Ni3Ir3Ga2 (#47), Ir-193 Moessbauer spectrometry | r²SCAN | mean isomer shift against Ir metal -0.52 mm/s
La2NiIr3Ga4 (#115), Ir-193 Moessbauer spectrometry | r²SCAN | mean isomer shift against Ir metal 0.92 mm/s
V2FeNiIr2Al2 (#115), Ir-193 Moessbauer spectrometry | r²SCAN | mean isomer shift against Ir metal 1.29 mm/s
La2Ir4GaAs3 (#115), Ir-193 Moessbauer spectrometry | r²SCAN | mean isomer shift against Ir metal -0.43 mm/s
NiIr3 (C2/m), 193Ir Mössbauer spectrum | r²SCAN | mean isomer shift against Ir metal 0.36 mm/s
Sc2CoIr3Si4 (#115), Ir-193 Moessbauer spectrometry | r²SCAN | mean isomer shift against Ir metal 1.26 mm/s
Hf2Ir5GaB2 (#127), Ir-193 Moessbauer spectrometry | r²SCAN | mean isomer shift against Ir metal -0.09 mm/s
Y2TiIr4Ga3 (P-4m2), 193Ir Mössbauer spectrum | r²SCAN | mean isomer shift against Ir metal 0.83 mm/s
Sc2Ir2Ga3Ge (#8), Ir-193 Moessbauer spectrometry | r²SCAN | mean isomer shift against Ir metal 0.45 mm/s
Ti5Ir4Pt (#123), Ir-193 Moessbauer spectrometry | r²SCAN | mean isomer shift against Ir metal 1.35 mm/s
Y3Ir3Zn (#63), Ir-193 Moessbauer spectrometry | r²SCAN | mean isomer shift against Ir metal 1.62 mm/s
CrRu2Ir5 (#42), Ir-193 Moessbauer spectrometry | r²SCAN | mean isomer shift against Ir metal 0.59 mm/s